DFT results

| Compound | Symmetry | Method | Result |
|---|---|---|---|
| Ti4NbNi | P4/mmm | r2SCAN | ΔEf -0.08 eV/atom |
| Cu2Co3PdSe8 | R3m | r2SCAN | mean Bader effective charge QB of Cu 0.49 e; mean Bader effective charge QB of Co 0.57 e; mean Bader effective charge QB of Pd 0.13 e; mean Bader effective charge QB of Se -0.35 e |
| LaCoNi2 | R-3m | r2SCAN | mean atomic volume 17.6 Å³ per atom |
| Ti3TaNi2 | P4/mmm | r2SCAN | width of the hyperbolic frequency range 0.00 eV; mean imaginary part of the interband dielectric function from 800 to 2500 nm 54 |